Computed values

a periodic stack of TiO2 and SnO2 (001) layers sharing one rutile lattice (2/2 cation-plane sequence, zero-stress P-421m structure, ideal rutile axis convention, a ≤ b) was studied in DFT-PBEsol (remark: not checked against measurements), where its a-axis length equals 4.673 Å, its lattice parameter b equals 4.673 Å, its lattice parameter c equals 3.095 Å and its volume per f.u. equals 33.79 Å3. ZrO2 in space group Pca2₁ (No. 29) ((101)-oriented film, +2% biaxial strain) was studied in DFT-PBEsol (remark: not checked against measurements), where its cell length a equals 5.265 Å, its lattice constant b equals 5.152 Å and its lattice constant c equals 5.078 Å.